monoclinic hafnium dioxide in P2₁/c, monoclinic, complex of C on the O site and In on the Hf site, charge +3, on the O site with 3 Hf at 2.04 to 2.14 Å, atom: O with 1 C at 1.40 Å and 2 Hf at 2.13 to 2.18 Å, 1.4 Å from the defect by PBEsol ΔSCF on r2SCAN geometries (remark: such values missed their lab check) -> O 1s BE shift referenced to the same crystallographic site in the pristine host 2.38 eV, O 1s binding energy minus its site-averaged value in the defect-free lattice 2.15 eV
Al2O3 on 4H-SiC(0001), O atom (bonded to 3 Al at 1.80 to 1.95 Å; 4.8 Å from the defect's centre; 4.0 Å into the amorphous Al2O3 from the interface at the C face (000-1) of 4H-SiC) at an O vacancy (charge -1; spin moment 1 μB; 1.8 Å into the amorphous Al2O3 from the interface at the C face (000-1) of 4H-SiC) in a stack by PBEsol ΔSCF on HSE06 geometries (remark: atoms' shifts narrowly missed their lab check; one small model of the interface; the mean of any spin-split line) -> ΔBE(O 1s) vs. the interior mean of defect-free amorphous Al₂O₃ -0.27 eV
rhombohedral perovskite lanthanum aluminum oxide, oxygen divacancy, charge +2, atom: O with 2 Al at 1.83 to 1.93 Å and 4 La at 2.60 to 2.84 Å, 2.6 Å from the defect by r2SCAN ΔSCF (remark: such values missed their lab check) -> ΔE_B(O 1s) relative to the perfect crystal 0.41 eV, initial-state O 1s binding-energy shift with respect to the pristine crystal 0.53 eV, core-hole screening component of the oxygen 1s XPS chemical shift vs. the defect-free crystal -0.12 eV
amorphous In-Ga-Zn-O (In:Ga:Zn = 1:2:1), O atom (neighbours Ga at 1.86 Å (which has 5 O), Ga at 1.90 Å (4 O), Zn at 2.03 Å (5 O); 2.73 Å from the defect) at interstitial H (charge -1; as H on metal; nearest metals Ga at 1.6 Å, Ga at 1.8 Å, Ga at 2.8 Å, In at 3.0 Å and Ga at 3.2 Å) by r2SCAN ΔSCF (remark: not checked against measurements; a learned potential made the glass; usually not the lowest form at this charge; without the cell's charged background, about 0.2 eV higher per unit of positive charge) -> O 1s XPS binding energy shift vs. the mean over O atoms in the defect-free film -0.57 eV
amorphous In-Ga-Zn-O (In:Ga:Zn = 5:1:6), O atom (neighbours Zn at 1.92 Å (which has 4 O), Zn at 1.96 Å (4 O), Zn at 2.08 Å (3 O), In at 2.16 Å (6 O); 2.92 Å from the defect) at an O vacancy holding one H (charge -1; as H on metal; the missing O was bonded to 1 In, 1 Ga and 2 Zn; nearest metals Ga at 1.5 Å, Zn at 1.9 Å, In at 2.0 Å, Zn at 2.7 Å and Zn at 2.8 Å) by r2SCAN ΔSCF (remark: not checked against measurements; a learned potential made the glass; it may ionize in a larger cell; metals trap two of the electrons, and in HSE06 such forms are almost never as stable as charge +1; without the cell's charged background, about 0.2 eV higher per unit of positive charge) -> O 1s XPS binding energy shift vs. the mean over O atoms in the defect-free film 0.37 eV
bare W(110), O atom (in C8H10O2Ru; bonded to C, and to W of the surface) of the adsorbed product of the step Ru(dmbd)(CO)3 → Ru(dmbd)(CO)2* + CO* (dmbd = 2,3-dimethylbutadiene), coverage 0.88 per nm² by r2SCAN ΔSCF on r2SCAN+rVV10 geometries (remark: not checked against measurements; the product may have lower forms) -> E_B(O 1s) + φ(adsorbate-free surface) − E_B(O 1s of gaseous Ru(dmbd)(CO)₃, site bonded to C) -3.59 eV, initial-state part of the O 1s shift (relative to O bonded to C in gaseous Ru(dmbd)(CO)3, after adding the adsorbate-free surface's work function) -0.45 eV, final-state (screening) part of the O 1s shift (relative to O bonded to C in gaseous Ru(dmbd)(CO)3, after adding the adsorbate-free surface's work function) -3.14 eV
Hf₀.₅Zr₀.₅O₂/SiO₂ bilayer on (001) silicon, O atom (bonded to 2 Si at 1.61 to 1.65 Å with an angle of 148°; 2.2 Å from the defect's centre; 1.1 Å into the amorphous SiO2 from the Si/SiO2 interface at the channel's upper face) at an O vacancy (charge 0; 0.1 Å into the amorphous SiO2 from the Si/SiO2 interface at the channel's upper face) in a stack by PBEsol ΔSCF on HSE06 geometries (remark: atoms' shifts narrowly missed their lab check; one small model of the interface) -> O 1s core-level shift (CLS) referenced to the same atom in the defect-free cell -0.08 eV, O 1s chemical shift due to initial-state effects, relative to the same atom in the defect-free system 0.12 eV, core-hole screening contribution to the O 1s shift with respect to the same atom in the absence of the defect -0.20 eV
Si(100)-(2×1), with one F on each dimer atom, O atom (in C5H2F6O2; bonded to C, and to Si of the surface; accepting an H bond from O) of reacted hexafluoroacetylacetone (enol) (inserted into a surface Si-Si bond), coverage 0.85 per nm² by HSE06 ΔSCF on r2SCAN+rVV10 geometries (remark: not checked against measurements; other products may be lower) -> shift in O 1s binding energy from O bonded to C in gaseous Hhfac -0.41 eV